First-principles data

crystal & symmetry & method & color coordinate L* & CIELAB a* & CIE 1976 b* coordinate & chroma (C*$_{ab}$) \\
\hline
intermetallic PtZn$_{5}$ & C2/m & r2SCAN & 87 & -2 & 4 & 5 \\
HfMoFe4 & F-43m & r2SCAN & 82 & -1 & 2 & 3 \\
intermetallic YbCuAl$_{2}$ & R-3m & r2SCAN & 80 & 5 & 3 & 5 \\
Ba$_{3}$Mg$_{7}$Ge$_{4}$ (barium magnesium germanide) & C2/m & r2SCAN & 76 & 0.00 & -2 & 2 \\